## reaction AlCpCl2* → AlCl2* + (Cp)* on Al/Cu-terminated η2-CuAl(001) (axes b < c < a)
harmonic transition-state theory on r²SCAN+rVV10//rev-vdW-DF2 results
remark: the same calculation in rev-vdW-DF2 missed its lab check on barriers
log10 of the forward rate constant in s⁻¹ (200 °C): 4.2
log10 of the forward rate constant in s⁻¹ (300 °C): 5.7
log10 of the forward rate constant in s⁻¹ (400 °C): 6.8
log10 of the backward rate constant in s⁻¹ (300 °C, per site at unit coverages): 7.0
log10 of the reaction probability per collision from the gas (300 °C): 0.0

## H-Si(100) surface (2×1, 1 H on each dimer atom), etch step (*Si)2(*SiH)SnH + H(g) → (*Si)2SnH2 + *SiH• (H• breaking the Sn-Si dimer bond, from the Sn side; Sn in place of the reacting Si atom), lateral cell size: 1.18 nm²
r²SCAN+rVV10 results
change in the cell's outward dipole (with the products adsorbed, from the surface before the step): -0.02 e Å

## amorphous In-Ga-Zn-O (In:Ga:Zn = 2:1:3), O atom (neighbours Ga at 1.89 Å (which has 5 O), In at 2.15 Å (5 O), In at 2.16 Å (6 O); 2.78 Å from the defect) at interstitial H (charge -1; as H on metal; nearest metals Zn at 1.9 Å, In at 1.9 Å, Zn at 2.1 Å, Zn at 2.2 Å and In at 3.4 Å)
r2SCAN results
remark: such values missed their lab check; a learned potential made the glass; usually not the lowest form at this charge; includes a lasting rearrangement of the glass
quadrupole coupling C_Q of ¹⁷O: -3.66 MHz
field-gradient asymmetry η: 0.38

## amorphous InGaZnO4 with 6.9 OH per nm², surface Zn atom (bonded to 4 O; 2.6 Å below the adsorbate-free surface's top heavy atom) beside the adsorbed product of the step O-H* + O-AlEt2* → (O)2AlEt* + C2H6 (earlier: AlEt3 monomer binds at O-H and loses Et as C2H6), coverage 0.86 per nm²
r²SCAN ΔSCF on r²SCAN+rVV10 geometries results
remark: its lab check passed, but had no case like this; one small patch, and a learned potential made the glass; the surface is metastable, as it has a lower form; its calibration, in a metal, may not carry over; the product may have lower forms
core-level Zn 2p3/2 binding energy (from the vacuum level of the adsorbate-free surface, calibrated to one measured line): 1025.95 eV

## α-quartz SiO2 (space group P3221), Ge on Si's site next to interstitial O, in its lowest form at each charge
r2SCAN results
remark: not checked against measurements
relaxation volume (charge 0): 18.2 Å³
slope of the formation energy with tensile biaxial strain in the (001) plane (charge 0): -45 meV/%
slope of the formation energy with tensile strain under uniaxial stress along [100] (charge 0, minimum over orientations): -21 meV/%
slope of the formation energy with tensile strain under uniaxial stress along [100] (charge 0, maximum over orientations): -17 meV/%

## amorphous Ta2O5, reaction Ta-O + CH3OH → Ta-OCH3 + H-O of one molecule with one Ta-O bond, at one 1.97 Å bond picked for a low transition state and for a low product, with the attacked Ta bonded to 6 O, and the leaving O to 2 Ta at an angle of 171° to the bond
r²SCAN+rVV10 results
remark: barely checked against measurements; a learned potential made the glass; other bonds change too; probably about 0.2 eV too low, to judge by coupled cluster on molecules; the search is unsure in glasses with a metal; the attacked bond doesn't fully break
transition-state energy (relative to the free gas and the empty glass): 0.08 eV
activation barrier (from the molecule's lowest state beside the bond): 0.43 eV

## short-circuited RuAl(110)/Hf0.5Zr0.5O2(001)/RuAl(110) capacitor with a ferroelectric Pca2_1 film, 8 cation planes thick, ordered alloy, CsCl-type RuAl strained to fit the film, abrupt single-domain model, polarization counted from cubic fluorite, with 1/2 O added and 1/2 H added for each outermost cation at its top interface, at the bottom electrode
PBEsol with a finer k-mesh on r²SCAN+rVV10 geometries results
remark: the same calculation in r2SCAN+rVV10 missed its lab check; includes any change in the interface's bonding
change in the electron barrier on polarization switching (pointing away from the electrode minus toward it): -0.07 eV

## elementary step *CH3CCHCCH2 → *CH3CCHCCH + *H over Sc/Si-terminated ScSi(010) (lattice parameters ordered c < a < b)
harmonic transition-state theory on RPBE//rev-vdW-DF2 results
log10 of the forward rate constant in s⁻¹ (200 °C): 6.3
log10 of the forward rate constant in s⁻¹ (300 °C): 7.6
log10 of the forward rate constant in s⁻¹ (400 °C): 8.5
log10 of the backward rate constant in s⁻¹ (300 °C, per site at unit coverages): 5.9

## (2×1)-reconstructed Ge(100) surface with each dimer capped by one OH and one H and all OH on the same side of the row, band of the rock of CH3 bonded to N (mixed with the N-C stretch of CH2 bonded to C and N; rock of CH3 bonded to C; the higher in wavenumber of 2 such; 3 modes per cell) at the reacting site after the step O-H* + Hf(NEtMe)4 → O-Hf(NEtMe)3* + HNEtMe, slab model with a cell area of 1.3 nm²
r²SCAN+rVV10 results
remark: not checked against measurements; the product may have lower forms
infrared intensity (per cell, field normal to the surface): 8.3 km/mol

## bare C54-phase TiSi2(001), C atom (bonded to 3 H and N; C-N 1.46 Å; one of 5 alike) of intact adsorbed SiH(NMe2)3, surface concentration Γ = 0.64 nm⁻²
r²SCAN+rVV10 results
remark: the thin slab distorts; the surface is metastable, as it has a lower form
shortest bond length C-H: 1.09 Å
longest bond length C-H: 1.10 Å
height above the adsorbate-free surface's top heavy atom: 3.7 Å

## amorphous In-Zn-O with In:Zn = 2:1, In atom (neighbours O at 2.11, 2.20, 2.20 and 2.23 Å; H at 1.80 Å; nearest metal In at 3.14 Å; 1.8 Å from the defect) at an O vacancy holding one H (charge +1; as H on metal; the missing O was bonded to 3 In and 1 Zn; nearest metals In at 2.3 Å, In at 2.4 Å, In at 2.4 Å, Zn at 2.7 Å and In at 2.9 Å)
r²SCAN ΔSCF results
remark: not checked against measurements; a learned potential made the glass; the structure isn't a minimum in HSE06; includes a lasting rearrangement of the glass; without the cell's charged background, about 0.2 eV higher per unit of positive charge
core-level In 3d binding-energy shift (relative to its element's mean in the defect-free film): 0.14 eV

## bare (111)-oriented bixbyite In2O3 surface, etch step *OH + *OH → *O + H2O(g) (H2O forming from OH and a neighbouring OH; once the site has reacted with 2 HBr), lateral cell size: 1.78 nm²
rev-vdW-DF2//r²SCAN+rVV10 results
remark: not checked against measurements; the initial surface may have a lower form; the product is barely a minimum
reverse barrier (from the adsorbed products): 0.01 eV

## ordered Mg0.25Zn0.75Se (space group P-43m, No. 215), Pd_Zn, ordered alloy
DD-RSH-CAM results
distance from the Pd atom to its nearest neighbour, Se (charge +1): 2.46 Å
displacement of the Pd atom from the lattice site (charge +1): 0.01 Å
distance from the Pd atom to its nearest neighbour, Se (charge 0): 2.50 Å
displacement of the Pd atom from the lattice site (charge 0): 0.17 Å
distance from the Pd atom to its nearest neighbour, Se (charge -1): 2.52 Å
displacement of the Pd atom from the lattice site (charge -1): 0.14 Å

## Ru2Al3 (space group I4/mmm, No. 139), He_i, ground-state site, source gas: He
r²SCAN+rVV10 on rescaled r²SCAN geometries results
remark: not checked against measurements
solution energy (without zero-point energy): 4.31 eV
solution energy (with zero-point energy from r2SCAN): 4.41 eV

## Fe_4 cluster supported on a MoTe2 monolayer, before reaction with the surface
HSE06+D3(BJ)//r²SCAN+rVV10 results
remark: the same calculation in r2SCAN+rVV10 missed its lab check; rests on an intact structure that is metastable against reacting with the surface; the program warned about an electronic state; the flat form isn't level
energy of the heaped or upright form less the flat-lying form: 0.39 eV

## protolytic elimination of HCl from Sn(OH)Cl3 + H2O to form Sn(OH)2Cl2 in the gas phase
transition-state theory with Eckart tunneling on ωB97M-V//ωB97X-D3(BJ) results
remark: this method missed its lab check on rates
log10 of the rate constant in cm³ molecule⁻¹ s⁻¹ (100 °C, high-pressure limit): -21.3
log10 of the rate constant in cm³ molecule⁻¹ s⁻¹ (200 °C, high-pressure limit): -19.7
log10 of the rate constant in cm³ molecule⁻¹ s⁻¹ (300 °C, high-pressure limit): -18.7
log10 of the rate constant in cm³ molecule⁻¹ s⁻¹ (400 °C, high-pressure limit): -17.9